Simulation summary

r²SCAN gives tetragonal Sr2PtCu3Sn4 (#115) an ε_2^inter(0.5 eV) of 58, an ε_2^inter(0.75 eV) of 49, an ε_2^inter(1 eV) of 23, an ε_2^inter(1.25 eV) of 29, an ε_2^inter(1.5 eV) of 17 and an ε_2^inter(2 eV) of 9.5.

r²SCAN predicts that tetragonal Ba2CaPt2 (#127) has an ε_2^inter(0.5 eV) of 34, an ε_2^inter(0.75 eV) of 26, an ε_2^inter(1 eV) of 19, an ε_2^inter(1.25 eV) of 15, an ε_2^inter(1.5 eV) of 12 and an ε_2^inter(2 eV) of 9.0.

r²SCAN gives orthorhombic Sr2NiAuIn4 (#38) an ε_2^inter(3 eV) of 13 and an ε_2^inter(5 eV) of 4.1.

r²SCAN gives orthorhombic Ca3Al5 (#63) an ε_2^inter(0.5 eV) of 33, an ε_2^inter(0.75 eV) of 30, an ε_2^inter(1 eV) of 34, an ε_2^inter(1.25 eV) of 33, an ε_2^inter(1.5 eV) of 30 and an ε_2^inter(2 eV) of 25.

r²SCAN predicts that PuAgCd (P-6m2) has an ε_2^inter(0.5 eV) of 41, an ε_2^inter(0.75 eV) of 50, an ε_2^inter(1 eV) of 40, an ε_2^inter(1.25 eV) of 32, an ε_2^inter(1.5 eV) of 28 and an ε_2^inter(2 eV) of 23.

r2SCAN+rVV10 predicts that tetragonal Ag2MgInSe4 (#82) has an ε_2^inter(0.5 eV) of 10, an ε_2^inter(0.75 eV) of 7.0, an ε_2^inter(1 eV) of 5.3, an ε_2^inter(1.25 eV) of 2.2, an ε_2^inter(1.5 eV) of 0.98 and an ε_2^inter(2 eV) of 0.73.

r²SCAN predicts that Sc4Ru2Cu (R-3m) has an ε_2^inter(0.5 eV) of 53, an ε_2^inter(0.75 eV) of 49, an ε_2^inter(1 eV) of 43, an ε_2^inter(1.25 eV) of 27, an ε_2^inter(1.5 eV) of 26 and an ε_2^inter(2 eV) of 23.

r²SCAN predicts that orthorhombic BaCu2Si2 (#63) has an ε_2^inter(0.5 eV) of 29, an ε_2^inter(0.75 eV) of 15, an ε_2^inter(1 eV) of 13, an ε_2^inter(1.25 eV) of 13, an ε_2^inter(1.5 eV) of 19 and an ε_2^inter(2 eV) of 14.

r²SCAN gives orthorhombic La2Mg4RhIr (#38) an ε_2^inter(3 eV) of 14 and an ε_2^inter(5 eV) of 5.1.

r²SCAN gives ZrInAl2 (P4/mmm) an ε_2^inter(0.5 eV) of 41, an ε_2^inter(0.75 eV) of 31, an ε_2^inter(1 eV) of 22, an ε_2^inter(1.25 eV) of 16, an ε_2^inter(1.5 eV) of 14 and an ε_2^inter(2 eV) of 13.

r²SCAN gives tetragonal Y3RuCu2 (#123) an ε_2^inter(3 eV) of 6.5 and an ε_2^inter(5 eV) of 9.5.

r²SCAN gives monoclinic Li4Cd (#12) an ε_2^inter(3 eV) of 5.3 and an ε_2^inter(5 eV) of 1.7.